MgBeTeS (space group R3m, rhombohedral), temperature: 300
functional: Boltzmann equation in r2SCAN+rVV10
mean lattice thermal conductivity at 300 K by the Boltzmann equation in r2SCAN: 27.06 W/(m K)
lattice thermal conductivity in r2SCAN with dispersion forces at 300 K in the worst direction: 17.9 W/(m K)
ratio of the best direction's lattice thermal conductivity to the worst's at 300 K by the Boltzmann equation in r2SCAN: 1.77
mean width of the phonons, as a share of their frequency, at 300 K by the Boltzmann equation in r2SCAN: 0.60 %
share of the lattice thermal conductivity that is tunnelling between modes at 300 K by the Boltzmann equation in r2SCAN: 0.24 %

Na2TiF6 (space group R3, rhombohedral)
functional: DD-r2SCANH
calculated band gap: 11.47 eV

Zr4Zn3 (space group P6/mmm, hexagonal)
functional: DFT (r2SCAN)
volume: 18.9 Å³/atom

Cu4CdZnO8 (space group I-4, tetragonal), temperature: 300
functional: Boltzmann equation in r2SCAN
mean lattice thermal conductivity at 300 K by the Boltzmann equation in r2SCAN: 2.93 W/(m K)
lattice thermal conductivity in its worst direction at 300 K by the Boltzmann equation in r2SCAN: 2.63 W/(m K)
ratio of the best direction's lattice thermal conductivity to the worst's at 300 K by the Boltzmann equation in r2SCAN: 1.34
mean width of the phonons, as a share of their frequency, at 300 K by the Boltzmann equation in r2SCAN: 3.36 %
share of the lattice thermal conductivity that is tunnelling between modes at 300 K by the Boltzmann equation in r2SCAN: 15.79 %